DFT results

compound, space group, theory, "near-Fermi-level density of states (DOS, window half-width ≈ 0.2 eV) [states/eV per atom]"
ε1-Cu3Ge, Pmmn, WC, 0.278